Calculated properties

- wurtzite AlN, H at the N position, spin-1/2 defect with net charge -1, off-site H in a vacancy-interstitial-type geometry: HSE06 (partly with r2SCAN force constants) + T-matrix (remark: not checked against measurements; the defect's scattering is probably a little low; a weak resonance can come from the cell's size; leaves out scattering by the defect's spin or reorientation; the change in the bonds probably reaches beyond the atoms calculated; from a small supercell, whose images affect the defect strongly; rough, as a distortion around the defect is nearly unstable) resonant phonon-scattering frequency 3.0 THz
- zinc-blende InAs [F-43m], F on As's site, neutral, F relaxed off the site, like an interstitial beside a vacancy: HSE06 (partly with r2SCAN force constants) + T-matrix (remark: not checked against measurements; rough, as a distortion around the defect is nearly unstable) resonant phonon-scattering frequency 2.7 THz
- Si-I, C interstitial, charge-neutral: PBEsol (partly with r2SCAN force constants) + T-matrix (remark: not checked against measurements; rough, as its electronic state depends on the k-points; rough, as it relaxed to another structure than r2SCAN's; that move may be an artifact of one k-point; rough, as its distortion may be an artifact of one k-point) resonant phonon-scattering frequency 1.9 THz
- β-Si3N4 [P63/m], Mn on Si's site, charge -2, 5 unpaired electrons: PBEsol (partly with r2SCAN force constants) + T-matrix (remark: not checked against measurements; the defect's scattering is probably a little low; a weak resonance can come from the cell's size; leaves out scattering by the defect's spin or reorientation; this method makes the pure crystal's conductivity far too high) resonant phonon-scattering frequency 4.6 THz
- 3C-SiC, H at the C position, neutral, off-center H, 1 unpaired electron: PBEsol (partly with r2SCAN force constants) + T-matrix (remark: not checked against measurements; leaves out scattering by the defect's spin or reorientation; from a small supercell, whose images affect the defect strongly) resonant phonon-scattering frequency 4.7 THz
- ZnInGaO₄ [R3m], S at the O position, ordered model, O site with 1 Ga and 3 Zn neighbors, q = 0: r2SCAN + T-matrix (remark: not checked against measurements; the real, disordered material conducts heat much less well) resonant phonon-scattering frequency 2.5 THz
- BN [F4̄3m], Ni at the B position, neutral defect with 3 unpaired electrons: HSE06 (partly with r2SCAN force constants) + T-matrix (remark: not checked against measurements; leaves out scattering by the defect's spin or reorientation; from a small supercell, whose images affect the defect strongly) resonant phonon-scattering frequency 7.4 THz
- zinc-blende InP [F-43m], Ti on In's site, charge +1: PBEsol (partly with r2SCAN force constants) + T-matrix (remark: not checked against measurements; the defect's scattering is probably a little low; a weak resonance can come from the cell's size) resonant phonon-scattering frequency 2.8 THz